Nb2CuC (space group P63/mmc)
functional: DFT-r2SCAN
reflectance at 450 nm: 46 %
reflectance at 550 nm: 48 %
reflectance at 633 nm: 50 %
reflectance at 650 nm: 51 %

Al9 Ir2 Y1 (space group I41/amd, tetragonal)
functional: DFT-r2SCAN
reflectance at 450 nm: 56 %
reflectance at 550 nm: 60 %
reflectance at 633 nm: 59 %
reflectance at 650 nm: 58 %